transition-state theory on ωB97M-V//r2SCAN+rVV10 gives the reaction C5HF6O2* + H* → Hhfac at a full inhibitor layer of hexafluoroacetylacetone (enol) (bound by Hhfac + OH* → C5HO2F6* + H2O; 2.7 per nm²) on OH-terminated amorphous Al2O3 (7.2 OH nm⁻²) (slab cell with a surface area of 1.11 nm²) (remark: r2SCAN+rVV10 missed its lab check on layers' densities and losses; one patch of a glass that a learned potential made; the slab has a lower form) an Arrhenius Ea of the forward reaction at 250 °C of 1.11 eV, a log10(kf/s⁻¹) at 250 °C of 2.7, a log10(k_rev/s⁻¹) at 250 °C of 12.2, an Arrhenius-form activation energy for release of the gaseous product from the surface at 250 °C of 0.87 eV and a log10(k_des/s⁻¹) of the gaseous product at 250 °C of 9.7.
ωB97X-D3(BJ) predicts that gaseous GaMe2(SH)⁺ (doublet, cation of: dimethyl(sulfanyl)gallium) has a Ga Hirshfeld charge of 0.64 e, a stockholder (Hirshfeld) charge on each methyl ligand of -0.01 e, a Hirshfeld charge q(SH) of 0.38 e, an integrated spin density on the Ga atom (Hirshfeld partitioning) of 0.02, a Hirshfeld spin on each CH₃ ligand of 0.02 and a Hirshfeld spin population on the sulfanyl ligand of 0.95.
PBEsol ΔSCF on r2SCAN+rVV10 geometries gives a C atom (in C2H7OSi; bonded to 3 H and Si; one of 2 alike) of the adsorbed product of the step O-SiMe2(NMe2)* + H2O → O-SiMe2(OH)* + HNMe2 (earlier: SiMe2(NMe2)2 binds at O-H and loses NMe2 as HNMe2) on amorphous SiO2 with a surface OH density of 4.1 nm⁻² (coverage = 0.69/nm2) (remark: not checked against measurements; one small patch, and a learned potential made the glass; the surface is metastable, as it has a lower form; the product may have lower forms) a C 1s binding energy shift relative to C bonded to 3 H and one Si in gas-phase SiMe2(NMe2)2 of 0.34 eV.
r2SCAN on r2SCAN+rVV10 geometries gives a slab model of the orthorhombic Pca21 Hf0.5Zr0.5O2 (100) surface (free-standing, 4 cation layers) (polar axis along c, alternating Hf and Zr planes, 2 H2O adsorbed per 26 Å² surface cell on each side) (remark: the same calculation in r2SCAN+rVV10 missed its lab check) a surface energy per unit area (mean of both faces, relative to the crystal and free H2O at 0 K) of -0.09 J/m2 and an adsorption energy per H2O relative to the bare film (negative if favorable) of -1.314 eV.
r2SCAN with half a core hole gives an O atom (neighbours Ga at 1.86 Å (which has 4 O), Zn at 1.96 Å (4 O), In at 2.15 Å (5 O), Zn at 2.29 Å (4 O); 2.83 Å from the defect) at an O vacancy (charge +2; the missing O was bonded to 1 In, 1 Ga and 2 Zn; nearest metals In at 2.2 Å, Zn at 2.6 Å, Zn at 2.8 Å, Ga at 2.9 Å and Zn at 3.0 Å) in amorphous In-Ga-Zn-O (In:Ga:Zn = 5:1:6) (remark: such values missed their lab check; a learned potential made the glass; the structure isn't a minimum in HSE06) an O K-edge NEXAFS onset shift referenced to the same atom without the defect of -1.02 eV and an O K-edge NEXAFS centroid shift referenced to the same atom without the defect of -0.04 eV.
r2SCAN+rVV10 predicts that a gain peak (mostly the symmetric C-H stretch of CH3 bonded to C) in the infrared difference spectrum (after less before, reacting groups only, field normal to the surface, 20 cm-1 line width) of the step Hf(NEtMe)4 → Hf(NEtMe)3* + NEtMe* on pristine (0001) face of beta-Si3N4 (A_cell = 1.5 nm²) (remark: not checked against measurements; the product may have lower forms) has an IR intensity increase ΔI per cell, as one line of the same peak height of 39 km/mol.
PBEsol (partly with r2SCAN force constants) + T-matrix and Boltzmann transport predicts that an Al-on-Sn substitution (Al_Sn) in rutile SnO2 (charge state -1, free-carrier scattering neglected, defect concentration 1 × 10²⁰ cm⁻³, directionally averaged) (remark: the same calculation in r2SCAN missed its lab check on dopants that give free carriers; the defect's scattering is probably a little low) has a 300 K lattice thermal conductivity with phonon MFPs boundary-limited to 20 nm of 9.50 W/mK, a 300 K lattice thermal conductivity with phonon MFPs boundary-limited to 100 nm of 16.9 W/mK and a 300 K lattice thermal conductivity with phonon MFPs boundary-limited to 1000 nm of 25.6 W/mK.
r2SCAN+rVV10 predicts that a free-standing (110) film of 4 cation layers cut from rutile (P42/mnm) TiO2 (2×1 cell, with 2 × (O added as a peroxide) on each face per 38 Å² cell) (remark: not checked against measurements) has an average bond length d_avg of surface O coordinated to 2 metal atoms of 1.81 Å, a mean Bader charge qB of μ_2-O at the surface of -1.01 e, an average bond length d_avg of surface O coordinated to 3 metal atoms of 1.95 Å, a mean Bader charge qB of μ_3-O at the surface of -1.17 e, a mean bond length of peroxide O bound to 2 cations (at the surface) of 2.06 Å and a mean Bader charge of peroxide O bound to 2 cations (at the surface) of -0.56 e.
RPBE ΔSCF on r2SCAN+rVV10 geometries predicts that a Cl atom (bonded to 3 Mo of the surface) of reacted HfCp2Cl2 (split into C10H9ClHf (on Mo), H (on Mo) and Cl (on Mo)) on bare Mo(110) (coverage 0.89 per nm²) (remark: not checked against measurements; other products may be lower) has a core-level Cl 2p3/2 binding-energy shift (relative to Cl bonded to Hf in gaseous HfCp2Cl2, after adding the adsorbate-free surface's work function) of -0.31 eV.
PBEsol on HSE06 geometries gives a Sb-on-Zr substitution (Sb_Zr) in monoclinic ZrO2 (space group P21/c) (charge 0, spin 1/2, about C1 symmetry, nucleus: Sb with 6 O at 2.01 to 2.30 Å, part of the defect and with the most spin) (remark: this charge is never the stable one) a ¹²¹Sb nuclear quadrupole coupling constant of 104 MHz and a spin-up minus spin-down electron count in the atom's Voronoi cell of 0.290 electrons.
LAK gives face-centered cubic Li (remark: not checked against measurements) an AFS (sum of spin-up and spin-down) of 31.7 Å⁻², a vF (Fermi-surface average) of 9.68 ×10⁵ m/s and a density of states at the Fermi level of 0.461 states/(eV atom).
B2GP-PLYP-D3(BJ)//ωB97X-D3(BJ) gives the gas-phase dissociative ionization e⁻ + SnH2Me → SnH2⁺ (as loosely held pieces) + CH3 + 2 e⁻ (remark: not checked against measurements) a thermodynamic threshold (T = 0 K) of 9.29 eV.
PBE0-D3(BJ) on r2SCAN+rVV10 geometries gives the reaction Si-O + NH3 → Si-NH2 + H-O of one molecule with one Si-O bond in amorphous SiO2 with one OH group to six Si (modelled as Si36O75H6) (at one 1.61 Å bond picked as typical, with the attacked Si bonded to 4 O, and the leaving O to 2 Si at an angle of 134° to the bond) (remark: the glass is a bond-switching model) a theoretical zone-center band gap of the bare supercell before adding the molecule of 8.18 eV, a theoretical supercell band gap at Γ with the unreacted molecule nearby of 6.20 eV, a theoretical zone-center band gap of the transition-state supercell of 6.48 eV and a theoretical Eg (supercell, Γ, product state) of 6.40 eV.
B2GP-PLYP-D3(BJ)//ωB97X-D3(BJ) predicts that the gas-phase dissociative ionization e⁻ + AcOEt → CH3C(O)OCH2⁺ + CH3 + 2 e⁻ (parent molecule: ethyl acetate) (remark: this method's mean absolute error is over its lab check's limit) has a thermodynamic threshold (T = 0 K) of 10.81 eV.
optB88-vdW//rev-vdW-DF2 gives cyclo[CH(O)CH2CH2CHCHCH]* + O* → cyclo[CCHCH(O)CH2CH2CH]* + OH* on W(110) (remark: the same calculation in rev-vdW-DF2 missed its lab check) an ETS − EIS, with the reactants adsorbed separately as the initial state of 1.54 eV.
r2SCAN + SOC + Boltzmann transport with a constant mean free path gives rock salt LaTe (space group Fm-3m) (r²SCAN geometry) (remark: not checked against measurements; without dispersion, so weakly bound layers or chains may lie too far apart) a transverse orbital magnetoresistance Δρ/ρ at Bλ = 100 T nm (averaged over three axes) of 0.46 %, a transverse orbital magnetoresistance Δρ/ρ at Bλ = 1000 T nm (averaged over three axes) of 10 %, an orbital Δρ/ρ (B ∥ I, three-axis average, Bℓ = 100 T nm) of 0.24 % and an orbital Δρ/ρ (B ∥ I, three-axis average, Bℓ = 1000 T nm) of 1.9 %.